Calculated properties

r2SCAN+rVV10 gives V₄CN (space group P-3m1, No. 164) a ρ_calc of 6.05 g/cm3, an E_coh per atom of 6.21 eV atom⁻¹ and a N(EF) of 0.574 per eV per atom.
r2SCAN+rVV10 predicts that Ir(111)/cubic CdS(111)A (remark: this method failed a lab check: work of separation) has a work of separation (WoS) of 2.04 J/m².
r2SCAN+rVV10 with HSE06 band edges gives the LiCl(100)/ZnP₂(001) interface, coincidence cell 2 a VBM of LiCl relative to ZnP₂ of -3.16 eV and a CBM of LiCl relative to ZnP₂ of 2.61 eV.
HSE06+SOC predicts that the In₀.₈₇₅Ga₀.₁₂₅As₀.₄₃₇₅P₀.₅₆₂₅/In₀.₃₁₂₅Al₀.₆₈₇₅As₀.₇₅P₀.₂₅ heterojunction on a (001) InP substrate has a CBM of In₀.₃₁₂₅Al₀.₆₈₇₅As₀.₇₅P₀.₂₅ relative to In₀.₈₇₅Ga₀.₁₂₅As₀.₄₃₇₅P₀.₅₆₂₅ of 0.665 eV, a VBM of In₀.₈₇₅Ga₀.₁₂₅As₀.₄₃₇₅P₀.₅₆₂₅ relative to In₀.₃₁₂₅Al₀.₆₈₇₅As₀.₇₅P₀.₂₅ of 0.111 eV, a theoretical band gap of In₀.₈₇₅Ga₀.₁₂₅As₀.₄₃₇₅P₀.₅₆₂₅ of 0.939 eV and a theoretical band gap of In₀.₃₁₂₅Al₀.₆₈₇₅As₀.₇₅P₀.₂₅ of 1.72 eV.
r2SCAN+rVV10 with HSE06 band edges gives the ZnGeAs₂(100)/AgAuF₄(100) interface a VBM of ZnGeAs₂ relative to AgAuF₄ of 1.01 eV and a CBM of ZnGeAs₂ relative to AgAuF₄ of -0.272 eV.
r2SCAN meta-GGA gives tetragonal perovskite TaSrO₂N a formation energy per atom of -2.63 eV atom⁻¹.
r2SCAN+rVV10 with HSE06 band edges predicts that Fd-3m ScNi2(111) on Fm-3m CaO(100), fit 2 (remark: this method failed a lab check: a barrier's change between two metals on one substrate) has an n-type Schottky barrier of 1.19 eV and a p-type Schottky barrier of 4.12 eV.
r2SCAN meta-GGA gives a (211)-oriented surface of hafnium tantalum oxide Hf₃TaO (space group Pm-3m, No. 221) a surface energy per unit area of 2.22 J/m².
HSE06+SOC predicts that the In₀.₃₁₂₅Ga₀.₆₈₇₅As₀.₁₈₇₅Sb₀.₈₁₂₅/AlGaSb (Al content 12.5%) heterojunction on a (001) GaSb substrate has a CBM of Al₀.₁₂₅Ga₀.₈₇₅Sb relative to In₀.₃₁₂₅Ga₀.₆₈₇₅As₀.₁₈₇₅Sb₀.₈₁₂₅ of 0.392 eV, a VBM of In₀.₃₁₂₅Ga₀.₆₈₇₅As₀.₁₈₇₅Sb₀.₈₁₂₅ relative to Al₀.₁₂₅Ga₀.₈₇₅Sb of 0.0319 eV, a theoretical band gap of In₀.₃₁₂₅Ga₀.₆₈₇₅As₀.₁₈₇₅Sb₀.₈₁₂₅ of 0.292 eV and a theoretical band gap of Al₀.₁₂₅Ga₀.₈₇₅Sb of 0.716 eV.
G0W0 with spin-orbit coupling predicts that the bismuth magnesium oxide Bi₂Mg₄O₉ (space group P-3c1, No. 165) has a theoretical electronic band gap of 3.36 eV.
r2SCAN meta-GGA gives the zirconium phosphide Zr₃P (space group Cmcm, No. 63) a modulus of elasticity in shear of 56 GPa and a Young's modulus of elasticity of 147 GPa.
r2SCAN+rVV10 with HSE06 band edges predicts that the SiO₂(101) [P4₁2₁2]/LaBO₃(100) interface, coincidence cell 2 has a VBM of SiO₂ relative to LaBO₃ of -1.31 eV and a CBM of SiO₂ relative to LaBO₃ of -0.486 eV.
r2SCAN meta-GGA predicts that the palladium phosphide Pd₃P (space group Pnma, No. 62) has a modulus of elasticity in shear of 36 GPa and a Young's modulus of elasticity of 101 GPa.
r2SCAN+rVV10 with HSE06 band edges predicts that the CsPbF₃(110)/Sb₂Se₃(100) interface has a VBM of CsPbF₃ relative to Sb₂Se₃ of 0.340 eV and a CBM of CsPbF₃ relative to Sb₂Se₃ of 1.76 eV.
r2SCAN meta-GGA predicts that Hf2NiRu (space group Fm-3m) has a magnetic moment per atom of 0.00 μB per atom.
r2SCAN+rVV10 with HSE06 band edges predicts that the LiBr(100)/Si(100) interface, coincidence cell 2 has a VBM of LiBr relative to Si of -2.92 eV and a CBM of LiBr relative to Si of 2.10 eV.
r2SCAN+rVV10 gives AgI(100)/CuNbO₃(110) a work of separation (WoS) of 0.480 J/m², a minimum interfacial distance of 2.54 Å and an interface dipole potential step ΔV of -0.0259 eV.
r2SCAN meta-GGA predicts that the titanium molybdenum boride TiMoB₄ (space group P6/mmm, No. 191) has a modulus of elasticity in shear of 225 GPa and a Young's modulus of elasticity of 535 GPa.
r2SCAN meta-GGA predicts that the a-Si₀.₆Y₀.₄O₁.₁N₀.₄₇/4H-SiC interface (remark: a learned potential made the glass) has an insulator mass density ρ of 3.66 g/cm3 and a relative permittivity of the insulating film at optical frequencies of 3.36.
r2SCAN+rVV10 predicts that ZrRu(110)/hexagonal GaN(11-20), coincidence cell 2 (remark: this method failed a lab check: work of separation) has a work of separation (WoS) of 2.87 J/m².
r2SCAN+rVV10 with HSE06 band edges gives the Mg₃NF₃(100)/LiBr(100) interface a VBM of Mg₃NF₃ relative to LiBr of -0.0185 eV and a CBM of Mg₃NF₃ relative to LiBr of -0.669 eV.
r2SCAN+rVV10 predicts that HfSiO₄(110)/AgBr(100) has a work of separation (WoS) of 0.332 J/m², a minimum interfacial distance of 2.68 Å and an interface dipole potential step ΔV of 0.0648 eV.
r2SCAN+rVV10 predicts that Ru(0001)/MgSb₂O₆(101) has a minimum interfacial distance of 2.06 Å and an interface dipole potential step ΔV of -0.175 eV.
r2SCAN+rVV10 gives SrF₂(111)/Zn₃P₂(101), coincidence cell 2 a work of separation (WoS) of 0.712 J/m², a minimum interfacial distance of 2.08 Å and an interface dipole potential step ΔV of -1.16 eV.